formula & space group & case & theory & remark & result \\
\hline
monoclinic zirconia & - & Oᵢ, charge +1, spin 1/2, about C1 symmetry, nucleus: Zr with 8 O at 2.05 to 2.79 Å, 2.79 Å from the atom with the most spin & PBEsol on HSE06 geometries & this charge is never the stable one & CQ(⁹¹Zr) -34.5 MHz; net spin within the atom's Voronoi cell 0.001 electrons \\
Pd segregant at the N-terminated Cu(111)/TiN(111) coincidence interface & - & A = 0.66 nm² per solute, coincidence lattice of 4:3 surface meshes, azimuthal rotation 30°, TiN strained by -2.4% and -2.4% & r2SCAN & not checked against measurements; an idealized interface, with no sites tried inside the TiN & E_seg at the most favorable segregation site, relative to a substitutional site in bulk Cu (negative if bound) 0.01 eV \\
the reaction WBr3* → WBr2* + Br* on Si-terminated tetragonal WSi2(112) & - & - & harmonic transition-state theory on r2SCAN+rVV10//rev-vdW-DF2 & the same calculation in rev-vdW-DF2 missed its lab check on barriers & log10 k_fwd (s⁻¹) at 200 °C 10.3; log10 k_fwd (s⁻¹) at 300 °C 10.7; log10 k_fwd (s⁻¹) at 400 °C 10.9; log10 of the reverse reaction rate per site in s⁻¹ at unit coverages and 300 °C 7.9 \\
amorphous ternary oxide containing gallium and zinc in a mole ratio of 1 to 5 & - & 78 O atoms, pristine, quenched model 2 & LAK on r2SCAN geometries & such values missed their lab check; a learned potential made the glass & mean abs(C_Q) of O-17 over all sites 2.89 MHz; mean absolute value of C_Q (e²qQ/h) for ¹⁷O at the 23 sites bound to 3 metal centres 4.18 MHz; mean absolute value of C_Q (e²qQ/h) for ¹⁷O at the 54 sites bound to 4 metal centres 2.37 MHz \\
polar Pca2₁ HfO₂ containing Ca on 3.12% of cation sites together with compensating O-site vacancies on 1.56% of O sites & - & on a (001) polar-phase template at -1% epitaxial strain, in its own energetically favored orientation, one Hf₃₁CaO₆₃ quasirandom configuration & LDA & not checked against measurements & film energy relative to the polar orthorhombic phase (Pca2_1) film 0.0 meV per formula unit \\
interstitial C near the interface of SiO2 on 4H-SiC(1-100) & - & 0.1 Å into the amorphous SiO2 from interface 1, bonded to 1 C + 1 O + 1 Si at charge +2, bonded to 1 C + 3 Si at charge -2 & TASK & one site in one model; a metastable level in HSE06; the same calculation in HSE06 missed its lab check & trap energy ET − EV for the +2/+1 transition, with EV of 4H-SiC 0.14 eV \\
gaseous InH(OtBu) & - & name: (tert-butoxo)hydridoindium & ωB97M-V//ωB97X-D3(BJ) & not checked against measurements & vertical ionization energy 7.67 eV; adiabatic ionization energy (AIE) 6.65 eV; VEA 1.36 eV; adiabatic electron affinity (AEA) 1.86 eV; VDE (anion) 2.28 eV \\
SiICH₃* → SiCH₃* + I* on the Si-terminated tetragonal MoSi₂(112) surface & - & - & harmonic transition-state theory on r2SCAN+rVV10//rev-vdW-DF2 & the same calculation in rev-vdW-DF2 missed its lab check on barriers; the saddle is mainly another motion than the bond's breaking & log10 k_fwd (s⁻¹) at 200 °C 10.5; log10 k_fwd (s⁻¹) at 300 °C 10.9; log10 k_fwd (s⁻¹) at 400 °C 11.1 \\
surface reaction CH₃N(CH₂)CCHN(CH₂)CH₂* → CH₃N(CH)CCHN(CH₂)CH₂* + H* on the Ni-terminated δ-Ni₂Si(100) surface (axes b < a < c) & - & - & rev-vdW-DF2 & not checked against measurements & surface reaction energy ΔE, each adsorbate in its own cell 0.20 eV \\
ordered In₀.₁₂₅Al₀.₈₇₅N & Cm, No. 8 & Sb_In, ordered alloy & r2SCAN with HSE06 band edges & such peaks were too low in GaN & luminescence peak if a centre of charge +1 captures a hole radiatively 2.01 eV \\
cyclo[C(CHCH3)CHCHCHCH] adsorbed on Al-terminated RuAl(100) & - & - & rev-vdW-DF2 & - & smallest bond length between C of the adsorbate and Al of the surface 2.13 Å; maximum C–C bond distance in the adsorbate 1.52 Å \\
elementary step CH₃C(O)O* + * → CH₃CO* + O* on Ir(111) & - & - & rev-vdW-DF2 & - & carbon-oxygen distance in the activated complex (bond being broken) 1.69 Å; imaginary frequency of the transition state (magnitude, rigid slab) 377 cm⁻¹; net QTAIM charge on the adsorbate in the transition state -0.79 e; ZPE difference between transition state and initial state -0.08 eV \\
parallel bilayer of InSe in AbbA AbbA stacking & - & with -1% biaxial strain applied, stacking notation starts at the bottom, capitals mark anions & LDA & not checked against measurements & energy referenced to the AbbA BccB configuration 76.22 meV per unit cell; interlayer separation measured between the facing planes of atoms 3.693 Å \\
HfCl₄ on clean Ge(100)-p(2×2) with buckled dimers & - & coverage 0.78 × 10¹⁴ cm⁻², molecular state & RPA+rSE@PBEsol//r2SCAN+rVV10 & not checked against measurements & adsorption energy E_ads (negative = exothermic) -1.29 eV \\
polar orthorhombic (Pca21) ZrO2 with Y on 6.25% of the cation sites and compensating vacancies on 1.56% of the O sites, with the dopants filling adjacent cation planes in turn, normal to the polar phase's b axis & - & stress-free, Zr30Y2O63 cell & LDA & - & εr^S (static, mean) 25.5; orientationally averaged ε∞ 5.40; long-axis (a) static dielectric constant, strain-clamped 21.2; clamped static relative permittivity along b 26.4; εc at fixed strain (static, polar axis) 29.0 \\
Ta(NH₂)Cl adsorbed on the N-terminated (101̄1) surface of ε-TaN & - & - & rev-vdW-DF2 & this method missed its lab check & E_f (vs. Ta(s), HCl(g), NH₃(g), H₂(g)) -3.28 eV \\
substitutional nitrogen impurity (N_O) in amorphous In-Ga-Zn-O of composition In:Ga:Zn = 5:1:6 & - & in place of an O atom that was bonded to four In atoms at 1.99, 2.19, 2.20 and 2.24 Å & DD-PBE0 & a learned potential made the glass; not checked against measurements, and a related check on crystals missed; one site in one model & reaction energy for filling the oxygen vacancy with ½N₂ (charge state 0 → -1, Fermi level at the CBM, negative if favorable) 0.53 eV; reaction energy for filling the oxygen vacancy with ½N₂ (charge state +2 → -1, Fermi level at the CBM, negative if favorable) -0.07 eV \\
one Au atom on free-standing graphene with a divacancy & - & - & HSE06+rVV10 on r2SCAN+rVV10 geometries & the same calculation in r2SCAN+rVV10 missed its lab check & binding energy at the most stable site, relative to the free atom (positive = bound) 4.98 eV; ETS − E_free atom for penetration through the sheet -4.98 eV; lowest-energy-site energy with respect to an adatom on the pristine monolayer -4.67 eV; ΔETS for passing through the sheet (ref. adatom on pristine sheet) -4.67 eV \\
formation of Al(CH₃CH(CH₂)CH₃)2* and Cl* from Al(CH₃CH(CH₂)CH₃)2Cl* on the Al-terminated (001) facet of θ-phase CuAl₂ & - & - & harmonic transition-state theory on optB88-vdW//rev-vdW-DF2 & the same calculation in rev-vdW-DF2 missed its lab check on barriers & log10 k_fwd (s⁻¹) at 200 °C 10.0; log10 k_fwd (s⁻¹) at 300 °C 10.5; log10 k_fwd (s⁻¹) at 400 °C 10.8; log10 of the reverse reaction rate per site in s⁻¹ at unit coverages and 300 °C 11.5; log10 of the reactive uptake coefficient per gas-surface collision at T = 300 °C 0.0 \\
SiF₃-N(SiH₃)₂ + N(CH₃)₄⁺/OH⁻ reaction in water (Si–N cleavage, silicon nitride cluster model) & - & extra explicit H2O: 3, etchant: 1 mol/L, preassociated, mechanism: associative & ωB97M-V/SMD//B3LYP-D4 & this method missed its lab check; no saddle was found, so a constrained structure stands in for it & ΔG_TS1 referenced to the separate reactants (Si–O bond making and H transfer, T = 25 °C) 27.4 kJ mol⁻¹ \\
V_O in a-In-Ga-Zn-O (In:Ga:Zn = 4:1:1) & - & 174-atom supercell, sample 4, EF at the CBM, referenced to ½O₂ & HISS & a learned potential made the glass; not checked against measurements; the highest saddle's energy is only estimated; corrected for the glass's own relaxation & formation energy of the most stable site plus percolation barrier for migration, charge +2 3.64 eV \\
scission of surface-bound SiH₃SiH₂ into surface-bound SiH₃ and SiH₂ on Ru(0001) & - & - & harmonic transition-state theory on optB88-vdW//rev-vdW-DF2 & the same calculation in rev-vdW-DF2 missed its lab check on barriers & log10 of the reverse reaction rate per site in s⁻¹ at unit coverages and 300 °C 8.3 \\
amorphous multicomponent oxide with In, Ga and Zn cations in a mole ratio of 10:1:1 & - & In atom (bonded to 5 O; 3.12 Å from the defect) at interstitial H (charge +1; as a hydroxyl; nearest metals In at 2.6 Å, In at 2.6 Å, Ga at 2.7 Å, In at 3.1 Å and Zn at 3.2 Å) & r2SCAN & not checked against measurements; a learned potential made the glass; without the cell's charged background, about 0.2 eV higher per unit of positive charge; with the core hole its sign may differ & In 1s XPS binding energy shift (initial-state approximation) referenced to the mean of all In sites in the defect-free film -0.14 eV; In 1s binding energy shift in the initial-state approximation, relative to the same atom without the defect 0.08 eV \\
gaseous WClBr4 & - & name: tetrabromochlorotungsten & ωB97X-D3(BJ) & - & E_ZPE 0.137 eV; min. harmonic vib. freq. 26 cm⁻¹; maximum harmonic wavenumber ν̃_max 436 cm⁻¹ \\